Calculated properties

Task: estimate the r2SCAN+rVV10 result for rhombohedral ordered Sn₀.₅Ge₀.₅Te [R3m].
Answer: phonon contribution to the Helmholtz free energy (T = 50 K) 16 meV per atom, phonon contribution to the Helmholtz free energy (T = 100 K) 8 meV per atom, phonon contribution to the Helmholtz free energy (T = 200 K) -24 meV per atom, phonon contribution to the Helmholtz free energy (T = 298 K) -67 meV per atom, phonon contribution to the Helmholtz free energy (T = 600 K) -245 meV per atom and phonon contribution to the Helmholtz free energy (T = 1000 K) -541 meV per atom

Task: estimate the r²SCAN result for InAl3As4 [P-43m].
Answer: phonon contribution to the Helmholtz free energy (T = 50 K) 39 meV per atom, phonon contribution to the Helmholtz free energy (T = 100 K) 36 meV per atom, phonon contribution to the Helmholtz free energy (T = 200 K) 20 meV per atom, phonon contribution to the Helmholtz free energy (T = 298 K) -6 meV per atom, phonon contribution to the Helmholtz free energy (T = 600 K) -126 meV per atom and phonon contribution to the Helmholtz free energy (T = 1000 K) -344 meV per atom

Task: estimate the r2SCAN+U result for monoclinic Ni₂O(SO₄) [C2/m].
Answer: phonon contribution to the Helmholtz free energy (T = 50 K) 85 meV per atom, phonon contribution to the Helmholtz free energy (T = 100 K) 83 meV per atom, phonon contribution to the Helmholtz free energy (T = 200 K) 74 meV per atom, phonon contribution to the Helmholtz free energy (T = 298 K) 58 meV per atom, phonon contribution to the Helmholtz free energy (T = 600 K) -23 meV per atom and phonon contribution to the Helmholtz free energy (T = 1000 K) -182 meV per atom

Task: estimate the r²SCAN result for Be(OH)2 [P212121].
Answer: phonon contribution to the Helmholtz free energy (T = 50 K) 190 meV per atom, phonon contribution to the Helmholtz free energy (T = 100 K) 189 meV per atom, phonon contribution to the Helmholtz free energy (T = 200 K) 186 meV per atom, phonon contribution to the Helmholtz free energy (T = 298 K) 180 meV per atom, phonon contribution to the Helmholtz free energy (T = 600 K) 137 meV per atom and phonon contribution to the Helmholtz free energy (T = 1000 K) 39 meV per atom

Q: What does r²SCAN give for tetragonal SrAu₂S₄ [I4₁/a]?
A: The phonon contribution to the Helmholtz free energy (T = 50 K) is 36 meV per atom, the phonon contribution to the Helmholtz free energy (T = 100 K) is 32 meV per atom, the phonon contribution to the Helmholtz free energy (T = 200 K) is 14 meV per atom, the phonon contribution to the Helmholtz free energy (T = 298 K) is -15 meV per atom, the phonon contribution to the Helmholtz free energy (T = 600 K) is -144 meV per atom and the phonon contribution to the Helmholtz free energy (T = 1000 K) is -375 meV per atom.

Q: What does r2SCAN+U give for rhombohedral Cr₂VMoO₆ [R3]?
A: The phonon contribution to the Helmholtz free energy (T = 50 K) is 73 meV per atom, the phonon contribution to the Helmholtz free energy (T = 100 K) is 72 meV per atom, the phonon contribution to the Helmholtz free energy (T = 200 K) is 67 meV per atom, the phonon contribution to the Helmholtz free energy (T = 298 K) is 54 meV per atom, the phonon contribution to the Helmholtz free energy (T = 600 K) is -18 meV per atom and the phonon contribution to the Helmholtz free energy (T = 1000 K) is -170 meV per atom.

Q: What does r²SCAN give for Sc2O2S [P-3m1]?
A: The phonon contribution to the Helmholtz free energy (T = 50 K) is 61 meV per atom, the phonon contribution to the Helmholtz free energy (T = 100 K) is 60 meV per atom, the phonon contribution to the Helmholtz free energy (T = 200 K) is 53 meV per atom, the phonon contribution to the Helmholtz free energy (T = 298 K) is 38 meV per atom, the phonon contribution to the Helmholtz free energy (T = 600 K) is -46 meV per atom and the phonon contribution to the Helmholtz free energy (T = 1000 K) is -214 meV per atom.

Task: estimate the r²SCAN result for monoclinic RbZn(HSeO₃)₂Cl [P2/c].
Answer: phonon contribution to the Helmholtz free energy (T = 50 K) 95 meV per atom, phonon contribution to the Helmholtz free energy (T = 100 K) 92 meV per atom, phonon contribution to the Helmholtz free energy (T = 200 K) 78 meV per atom, phonon contribution to the Helmholtz free energy (T = 298 K) 57 meV per atom, phonon contribution to the Helmholtz free energy (T = 600 K) -41 meV per atom and phonon contribution to the Helmholtz free energy (T = 1000 K) -222 meV per atom

Q: What does r²SCAN give for trigonal Y₆Al₂SiS₁₄ [P3]?
A: The phonon contribution to the Helmholtz free energy (T = 50 K) is 42 meV per atom, the phonon contribution to the Helmholtz free energy (T = 100 K) is 40 meV per atom, the phonon contribution to the Helmholtz free energy (T = 200 K) is 26 meV per atom, the phonon contribution to the Helmholtz free energy (T = 298 K) is 2 meV per atom, the phonon contribution to the Helmholtz free energy (T = 600 K) is -112 meV per atom and the phonon contribution to the Helmholtz free energy (T = 1000 K) is -321 meV per atom.

Q: What does r²SCAN give for Ba3ZrNb2O9 [P-3m1]?
A: The phonon contribution to the Helmholtz free energy (T = 50 K) is 55 meV per atom, the phonon contribution to the Helmholtz free energy (T = 100 K) is 53 meV per atom, the phonon contribution to the Helmholtz free energy (T = 200 K) is 41 meV per atom, the phonon contribution to the Helmholtz free energy (T = 298 K) is 22 meV per atom, the phonon contribution to the Helmholtz free energy (T = 600 K) is -77 meV per atom and the phonon contribution to the Helmholtz free energy (T = 1000 K) is -265 meV per atom.

Task: estimate the r2SCAN+rVV10 result for monoclinic PdH₂S₄O₁₄ [P2₁/c].
Answer: phonon contribution to the Helmholtz free energy (T = 50 K) 116 meV per atom, phonon contribution to the Helmholtz free energy (T = 100 K) 114 meV per atom, phonon contribution to the Helmholtz free energy (T = 200 K) 106 meV per atom, phonon contribution to the Helmholtz free energy (T = 298 K) 91 meV per atom, phonon contribution to the Helmholtz free energy (T = 600 K) 19 meV per atom and phonon contribution to the Helmholtz free energy (T = 1000 K) -125 meV per atom

Task: estimate the r²SCAN result for tetragonal CuAuGa₄ [P4/mmm].
Answer: phonon contribution to the Helmholtz free energy (T = 50 K) 24 meV per atom, phonon contribution to the Helmholtz free energy (T = 100 K) 19 meV per atom, phonon contribution to the Helmholtz free energy (T = 200 K) -5 meV per atom, phonon contribution to the Helmholtz free energy (T = 298 K) -40 meV per atom, phonon contribution to the Helmholtz free energy (T = 600 K) -192 meV per atom and phonon contribution to the Helmholtz free energy (T = 1000 K) -453 meV per atom

Q: What does r²SCAN give for cubic Nb₃Sb [Pm3̄n]?
A: The phonon contribution to the Helmholtz free energy (T = 50 K) is 31 meV per atom, the phonon contribution to the Helmholtz free energy (T = 100 K) is 29 meV per atom, the phonon contribution to the Helmholtz free energy (T = 200 K) is 12 meV per atom, the phonon contribution to the Helmholtz free energy (T = 298 K) is -16 meV per atom, the phonon contribution to the Helmholtz free energy (T = 600 K) is -144 meV per atom and the phonon contribution to the Helmholtz free energy (T = 1000 K) is -374 meV per atom.

Q: What does r²SCAN give for monoclinic Mg₃Hf₂ZrN₆ [C2/m]?
A: The phonon contribution to the Helmholtz free energy (T = 50 K) is 68 meV per atom, the phonon contribution to the Helmholtz free energy (T = 100 K) is 67 meV per atom, the phonon contribution to the Helmholtz free energy (T = 200 K) is 59 meV per atom, the phonon contribution to the Helmholtz free energy (T = 298 K) is 45 meV per atom, the phonon contribution to the Helmholtz free energy (T = 600 K) is -36 meV per atom and the phonon contribution to the Helmholtz free energy (T = 1000 K) is -199 meV per atom.

Task: estimate the r²SCAN result for orthorhombic BiAuO₃ [Pbcm].
Answer: phonon contribution to the Helmholtz free energy (T = 50 K) 53 meV per atom, phonon contribution to the Helmholtz free energy (T = 100 K) 50 meV per atom, phonon contribution to the Helmholtz free energy (T = 200 K) 35 meV per atom, phonon contribution to the Helmholtz free energy (T = 298 K) 11 meV per atom, phonon contribution to the Helmholtz free energy (T = 600 K) -99 meV per atom and phonon contribution to the Helmholtz free energy (T = 1000 K) -302 meV per atom

Task: estimate the r2SCAN+rVV10 result for CaAg2Te2 [P-3m1].
Answer: phonon contribution to the Helmholtz free energy (T = 50 K) 16 meV per atom, phonon contribution to the Helmholtz free energy (T = 100 K) 7 meV per atom, phonon contribution to the Helmholtz free energy (T = 200 K) -25 meV per atom, phonon contribution to the Helmholtz free energy (T = 298 K) -69 meV per atom, phonon contribution to the Helmholtz free energy (T = 600 K) -248 meV per atom and phonon contribution to the Helmholtz free energy (T = 1000 K) -546 meV per atom

Q: What does r²SCAN give for EuBi2O4Br [P4/mmm]?
A: The phonon contribution to the Helmholtz free energy (T = 50 K) is 45 meV per atom, the phonon contribution to the Helmholtz free energy (T = 100 K) is 41 meV per atom, the phonon contribution to the Helmholtz free energy (T = 200 K) is 25 meV per atom, the phonon contribution to the Helmholtz free energy (T = 298 K) is 0.0 meV per atom, the phonon contribution to the Helmholtz free energy (T = 600 K) is -118 meV per atom and the phonon contribution to the Helmholtz free energy (T = 1000 K) is -333 meV per atom.

Task: estimate the r2SCAN+rVV10 result for triclinic Gd₇CoI₁₂ [P1].
Answer: phonon contribution to the Helmholtz free energy (T = 50 K) 15 meV per atom, phonon contribution to the Helmholtz free energy (T = 100 K) 6 meV per atom, phonon contribution to the Helmholtz free energy (T = 200 K) -27 meV per atom, phonon contribution to the Helmholtz free energy (T = 298 K) -72 meV per atom, phonon contribution to the Helmholtz free energy (T = 600 K) -255 meV per atom and phonon contribution to the Helmholtz free energy (T = 1000 K) -557 meV per atom

Q: What does r²SCAN give for CaBiRuO6 [P-31c]?
A: The phonon contribution to the Helmholtz free energy (T = 50 K) is 64 meV per atom, the phonon contribution to the Helmholtz free energy (T = 100 K) is 62 meV per atom, the phonon contribution to the Helmholtz free energy (T = 200 K) is 52 meV per atom, the phonon contribution to the Helmholtz free energy (T = 298 K) is 35 meV per atom, the phonon contribution to the Helmholtz free energy (T = 600 K) is -54 meV per atom and the phonon contribution to the Helmholtz free energy (T = 1000 K) is -228 meV per atom.

Q: What does r²SCAN give for rhombohedral YScN₂ [R3̄m]?
A: The phonon contribution to the Helmholtz free energy (T = 50 K) is 61 meV per atom, the phonon contribution to the Helmholtz free energy (T = 100 K) is 60 meV per atom, the phonon contribution to the Helmholtz free energy (T = 200 K) is 53 meV per atom, the phonon contribution to the Helmholtz free energy (T = 298 K) is 37 meV per atom, the phonon contribution to the Helmholtz free energy (T = 600 K) is -47 meV per atom and the phonon contribution to the Helmholtz free energy (T = 1000 K) is -216 meV per atom.

Q: What does r²SCAN give for tetragonal ZnGaAlSe₄ [I4̄]?
A: The phonon contribution to the Helmholtz free energy (T = 50 K) is 32 meV per atom, the phonon contribution to the Helmholtz free energy (T = 100 K) is 28 meV per atom, the phonon contribution to the Helmholtz free energy (T = 200 K) is 9 meV per atom, the phonon contribution to the Helmholtz free energy (T = 298 K) is -22 meV per atom, the phonon contribution to the Helmholtz free energy (T = 600 K) is -156 meV per atom and the phonon contribution to the Helmholtz free energy (T = 1000 K) is -394 meV per atom.

Q: What does r²SCAN give for orthorhombic calcium selenite (CaSeO₃) [Pnma]?
A: The phonon contribution to the Helmholtz free energy (T = 50 K) is 63 meV per atom, the phonon contribution to the Helmholtz free energy (T = 100 K) is 61 meV per atom, the phonon contribution to the Helmholtz free energy (T = 200 K) is 50 meV per atom, the phonon contribution to the Helmholtz free energy (T = 298 K) is 32 meV per atom, the phonon contribution to the Helmholtz free energy (T = 600 K) is -62 meV per atom and the phonon contribution to the Helmholtz free energy (T = 1000 K) is -242 meV per atom.

Q: What does r²SCAN give for spinel ZnGa2O4 [Fd-3m]?
A: The phonon contribution to the Helmholtz free energy (T = 50 K) is 69 meV per atom, the phonon contribution to the Helmholtz free energy (T = 100 K) is 68 meV per atom, the phonon contribution to the Helmholtz free energy (T = 200 K) is 61 meV per atom, the phonon contribution to the Helmholtz free energy (T = 298 K) is 46 meV per atom, the phonon contribution to the Helmholtz free energy (T = 600 K) is -33 meV per atom and the phonon contribution to the Helmholtz free energy (T = 1000 K) is -194 meV per atom.

Task: estimate the r²SCAN result for orthorhombic SrNb₈O₁₄ [Pbam].
Answer: phonon contribution to the Helmholtz free energy (T = 50 K) 65 meV per atom, phonon contribution to the Helmholtz free energy (T = 100 K) 64 meV per atom, phonon contribution to the Helmholtz free energy (T = 200 K) 56 meV per atom, phonon contribution to the Helmholtz free energy (T = 298 K) 40 meV per atom, phonon contribution to the Helmholtz free energy (T = 600 K) -44 meV per atom and phonon contribution to the Helmholtz free energy (T = 1000 K) -212 meV per atom

Task: estimate the r²SCAN result for hexagonal YGaO3 [P63cm].
Answer: phonon contribution to the Helmholtz free energy (T = 50 K) 65 meV per atom, phonon contribution to the Helmholtz free energy (T = 100 K) 64 meV per atom, phonon contribution to the Helmholtz free energy (T = 200 K) 56 meV per atom, phonon contribution to the Helmholtz free energy (T = 298 K) 40 meV per atom, phonon contribution to the Helmholtz free energy (T = 600 K) -43 meV per atom and phonon contribution to the Helmholtz free energy (T = 1000 K) -210 meV per atom

Q: What does r2SCAN+U give for monoclinic SrFeSbO₅ [C2/c]?
A: The phonon contribution to the Helmholtz free energy (T = 50 K) is 66 meV per atom, the phonon contribution to the Helmholtz free energy (T = 100 K) is 64 meV per atom, the phonon contribution to the Helmholtz free energy (T = 200 K) is 55 meV per atom, the phonon contribution to the Helmholtz free energy (T = 298 K) is 37 meV per atom, the phonon contribution to the Helmholtz free energy (T = 600 K) is -51 meV per atom and the phonon contribution to the Helmholtz free energy (T = 1000 K) is -224 meV per atom.

Task: estimate the r²SCAN result for tetragonal BaCaSi [P4/nmm].
Answer: phonon contribution to the Helmholtz free energy (T = 50 K) 25 meV per atom, phonon contribution to the Helmholtz free energy (T = 100 K) 19 meV per atom, phonon contribution to the Helmholtz free energy (T = 200 K) -5 meV per atom, phonon contribution to the Helmholtz free energy (T = 298 K) -41 meV per atom, phonon contribution to the Helmholtz free energy (T = 600 K) -194 meV per atom and phonon contribution to the Helmholtz free energy (T = 1000 K) -456 meV per atom

Task: estimate the r²SCAN result for rhombohedral Ta₂Ru₃Sn₂ [R3m].
Answer: phonon contribution to the Helmholtz free energy (T = 50 K) 31 meV per atom, phonon contribution to the Helmholtz free energy (T = 100 K) 28 meV per atom, phonon contribution to the Helmholtz free energy (T = 200 K) 10 meV per atom, phonon contribution to the Helmholtz free energy (T = 298 K) -18 meV per atom, phonon contribution to the Helmholtz free energy (T = 600 K) -149 meV per atom and phonon contribution to the Helmholtz free energy (T = 1000 K) -382 meV per atom

Task: estimate the r2SCAN+rVV10 result for ZrOTe [P4/nmm].
Answer: phonon contribution to the Helmholtz free energy (T = 50 K) 45 meV per atom, phonon contribution to the Helmholtz free energy (T = 100 K) 42 meV per atom, phonon contribution to the Helmholtz free energy (T = 200 K) 26 meV per atom, phonon contribution to the Helmholtz free energy (T = 298 K) 1 meV per atom, phonon contribution to the Helmholtz free energy (T = 600 K) -115 meV per atom and phonon contribution to the Helmholtz free energy (T = 1000 K) -327 meV per atom

Task: estimate the r²SCAN result for bixbyite lanthanum(III) oxide.
Answer: phonon contribution to the Helmholtz free energy (T = 50 K) 47 meV per atom, phonon contribution to the Helmholtz free energy (T = 100 K) 45 meV per atom, phonon contribution to the Helmholtz free energy (T = 200 K) 32 meV per atom, phonon contribution to the Helmholtz free energy (T = 298 K) 10 meV per atom, phonon contribution to the Helmholtz free energy (T = 600 K) -97 meV per atom and phonon contribution to the Helmholtz free energy (T = 1000 K) -297 meV per atom

Task: estimate the r2SCAN+U result for monoclinic Sr₂FeUO₆ [P2₁/c].
Answer: phonon contribution to the Helmholtz free energy (T = 50 K) 51 meV per atom, phonon contribution to the Helmholtz free energy (T = 100 K) 49 meV per atom, phonon contribution to the Helmholtz free energy (T = 200 K) 36 meV per atom, phonon contribution to the Helmholtz free energy (T = 298 K) 15 meV per atom, phonon contribution to the Helmholtz free energy (T = 600 K) -89 meV per atom and phonon contribution to the Helmholtz free energy (T = 1000 K) -285 meV per atom

Q: What does r2SCAN+rVV10 give for TiSnS3 [Pnma]?
A: The phonon contribution to the Helmholtz free energy (T = 50 K) is 36 meV per atom, the phonon contribution to the Helmholtz free energy (T = 100 K) is 32 meV per atom, the phonon contribution to the Helmholtz free energy (T = 200 K) is 14 meV per atom, the phonon contribution to the Helmholtz free energy (T = 298 K) is -14 meV per atom, the phonon contribution to the Helmholtz free energy (T = 600 K) is -142 meV per atom and the phonon contribution to the Helmholtz free energy (T = 1000 K) is -371 meV per atom.